We ran a mean-field microkinetic model on rev-vdW-DF2 (worse than guessing on published processes) on thermal ALD of RuAl on Al/Ru-terminated RuAl(110) from Ru(EtCp)2, then Al(CH3CH(CH2)CH3)3 (doses: 10 Pa for 2 s then 100 Pa for 10 s, with 5 s purges) (remark: this model missed its lab check; the model has no sink for the precursor's carbon, so any that stays limits growth; no growth of RuAl, with solid C favoured; that may be false, as this functional puts deposition too far uphill) and found that its net Al growth per cycle (300 °C) is 0.00 atoms/nm², its net Ru growth per cycle (300 °C) is 0.00 atoms/nm², its net Al growth per cycle (400 °C) is 0.62 atoms/nm² and its net Ru growth per cycle (400 °C) is 0.00 atoms/nm².

We ran a mean-field microkinetic model on optB88-vdW//rev-vdW-DF2 (worse than guessing on published processes) on thermal ALD of CuAl2 on Al/Cu-terminated θ-CuAl2(101) from Cu(acac)2, then Al(CH3)3 (doses: 10 Pa for 2 s then 100 Pa for 10 s, with 5 s purges, acac: acetylacetonate) (remark: this model missed its lab check; growth from the precursor alone may be false; the precursor already loosens a ligand as it lands; the model has no sink for the precursor's carbon, so any that stays limits growth; saturation is unsure, as dense layers rebuild the surface; no growth of CuAl2, with solid C favoured; that may be false, as this functional puts deposition too far uphill) and found that its net Al growth per cycle (200 °C) is 0.00 atoms/nm² and its net Cu growth per cycle (200 °C) is 0.00 atoms/nm².

We ran a mean-field microkinetic model on rev-vdW-DF2 (worse than guessing on published processes) on thermal ALD of NiAl on Al-terminated NiAl(100) from Ni(EtCp)2, then Al(CH3)3, then H2 (doses: 10 Pa for 2 s then 100 Pa for 10 s then 100 Pa for 10 s, with 5 s purges) (remark: this model missed its lab check; the model has no sink for the precursor's carbon, so any that stays limits growth; no growth of NiAl, with solid C favoured; that may be false, as this functional puts deposition too far uphill; not yet steady) and found that its net Al growth per cycle (100 °C) is 0.014 atoms/nm² and its net Ni growth per cycle (100 °C) is 0.014 atoms/nm².